Simulation summary

Compound; Space group; System; Theory; Remark; Isotropic ⁷³Ge hyperfine constant [MHz]; b(⁷³Ge) (hyperfine tensor with A∥ = a + 2b) [MHz]
argutite (GeO2); -; gallium incorporated on the germanium sublattice paired with silicon incorporated on the germanium sublattice, charge +1, spin 1, about Cs symmetry, nucleus: Ge with 6 O at 1.82 to 1.98 Å, 1.98 Å from the atom with the most spin; HSE; the isotropic part lacks core polarization; 3.62; 0.13
monoclinic ZrO2; -; germanium incorporated on the zirconium sublattice paired with germanium incorporated on the zirconium sublattice, charge +1, spin 1/2, about Ci symmetry, nucleus: Ge with 5 O at 1.82 to 1.96 Å, part of the defect, 1.85 Å from the atom with the most spin, mean of 2 alike; DD-PBE0 on HSE06 geometries; the isotropic part lacks core polarization; 11.6; 0.23
zinc-blende SiGe; F-43m; Se on Si's site, an ordered alloy, charge +1, spin 1/2, about Td symmetry, nucleus: Ge with 4 Si at 2.40 Å, 3.93 Å from the atom with the most spin, mean of 12 alike; PBEsol on HSE06 geometries; the isotropic part lacks core polarization; -1.75; -0.10
diamond-cubic Ge; Fd-3m, No. 227; monovacancy paired with the hydrogen interstitial, at the measured lattice, charge 0, spin 1/2, about Cs symmetry, nucleus: Ge with 4 Ge at 2.44 to 2.49 Å, 5.89 Å from the atom with the most spin, mean of 2 alike; r2SCAN on HSE06 geometries; "probably depends on the cell's size; sensitive to the k-mesh; rough, as it's sensitive to the k-mesh; the isotropic part lacks core polarization"; -9.60; -2.12
diamond (C); -; germanium substitutional paired with a nitrogen substitutional, charge 0, spin 1/2, about Cs symmetry, nucleus: Ge with 1 N at 1.73 Å and 3 C at 1.77 to 1.79 Å, part of the defect, 2.69 Å from the atom with the most spin; PBEsol on HSE06 geometries; the isotropic part lacks core polarization; 0.73; 0.17
sapphire (Al2O3); -; gallium incorporated on the aluminum sublattice paired with germanium incorporated on the aluminum sublattice, charge 0, spin 1/2, about C3 symmetry, nucleus: Ge with 6 O at 1.97 to 2.12 Å, part of the defect and with the most spin; DD-PBE0 on HSE06 geometries; "this charge is never the stable one; the isotropic part lacks core polarization"; -1689; -0.55
hexagonal La2O3; -; germanium incorporated on the lanthanum sublattice paired with germanium incorporated on the lanthanum sublattice, charge +1, spin 1/2, about C1 symmetry, nucleus: Ge with 4 O at 1.75 to 1.79 Å, part of the defect, 3.76 Å from the atom with the most spin; HSE; "this charge is never the stable one; the isotropic part lacks core polarization"; -0.38; -0.15
beta-Si3N4; -; boron incorporated on the silicon sublattice paired with germanium incorporated on the silicon sublattice, charge 0, spin 1/2, about Cs symmetry, nucleus: Ge with 4 N at 1.81 to 1.89 Å, part of the defect, 1.89 Å from the atom with the most spin; r2SCAN on HSE06 geometries; the isotropic part lacks core polarization; 13.4; 0.59